Simulation summary

Within SCAN+rVV10, Al4AsGaN2P4 (Cm, monoclinic) (remark: doubtful: it includes the strain energy of another functional's geometry) is found to have a ΔHf of -0.58 eV atom⁻¹.
ordered Ca0.5Sr0.5Sc2O4 (P-31m, trigonal) was studied in HSE06, where its ΔHf equals -3.24 eV atom⁻¹.
Within SevenNet-l3i5 (machine-learned potential), palladium nickel germanide (PdNiGe2) (P4mm, tetragonal) is found to have a ΔHf of -0.24 eV atom⁻¹.
Within rVV10, C7H6P2 (P21, monoclinic) is found to have a ΔHf of 0.00 eV atom⁻¹.
Within PBEsol, GePb11 (P31m) is found to have a ΔHf of 0.35 eV atom⁻¹.
Within r2SCAN+D3(BJ), Re3S4Se2 (P3m1) is found to have a ΔHf of -0.29 eV atom⁻¹.
Within r2SCAN, NiB2SiO6 (R-3) is found to have a ΔHf of -2.41 eV atom⁻¹.
Within SG4, C3N2VZr4 (R-3m, rhombohedral) is found to have a ΔHf of -1.22 eV atom⁻¹.
BiSb3Y4 (Cmmm, orthorhombic) was studied in MS-PBEl (remark: doubtful: it includes the strain energy of another functional's geometry), where its ΔHf equals -1.16 eV atom⁻¹.
Within PET-OMAD-S (machine-learned potential), Pt2CuZn intermetallic (Cmmm, orthorhombic) is found to have a ΔHf of -0.36 eV atom⁻¹.
Within SevenNet-l3i5 (machine-learned potential), MnFe4Co4Ni intermetallic (P4mm, tetragonal) is found to have a ΔHf of -0.09 eV atom⁻¹.
C2CaF6O6S2 (R-3, rhombohedral) was studied in SOGGA (remark: doubtful: it includes the strain energy of another functional's geometry), where its ΔHf equals -1.79 eV atom⁻¹.
La2FePdGe4 (Amm2) (spins ferromagnetic) was studied in r2SCAN, where its ΔHf equals -0.72 eV atom⁻¹.
LaCoAuGa2 intermetallic (P4/nmm, tetragonal) was studied in HSE06, where its ΔHf equals -0.40 eV atom⁻¹.
Within r2SCAN+D3(BJ), CuGaP2Se6 (P-31c) is found to have a ΔHf of -0.25 eV atom⁻¹.
Within r2SCAN+SOC, Ti3ZrBi2P2 (P-3m1) (P3m1 order with 4% unlike pairs) (remark: doubtful: it includes the strain energy of another functional's geometry) is found to have a ΔHf of -0.90 eV atom⁻¹.
Within r2SCAN+D3(BJ), Hf2S4Se2Ti (Cm, monoclinic) (remark: doubtful: it includes the strain energy of another functional's geometry) is found to have a ΔHf of -1.66 eV atom⁻¹.
Sb4Se3 (R-3m, rhombohedral) was studied in r2SCAN+D3(BJ), where its ΔHf equals -0.19 eV atom⁻¹.
Within SevenNet-l3i5 (machine-learned potential), Cs4RbCuO2Se (P4/mmm) is found to have a ΔHf of -1.04 eV atom⁻¹.
SnGeIn2O5 (P3m1) was studied in rev-vdW-DF2, where its ΔHf equals -1.25 eV atom⁻¹.
Within HSE06, RuCo3NiAg3 intermetallic (P1, triclinic) (P1 order with 40% unlike pairs) (remark: doubtful: it includes the strain energy of another functional's geometry) is found to have a ΔHf of 0.25 eV atom⁻¹.
W2Re2S5Te3 (P3m1) was studied in SCAN+rVV10, where its ΔHf equals -0.37 eV atom⁻¹.
Within PET-OMat-S (machine-learned potential), Fe3Co2Pt4Ni3 intermetallic (P2/m, monoclinic) is found to have a ΔHf of -0.17 eV atom⁻¹.
AgEuFTe (P4/nmm, tetragonal) was studied in PBEsol, where its ΔHf equals -1.88 eV atom⁻¹.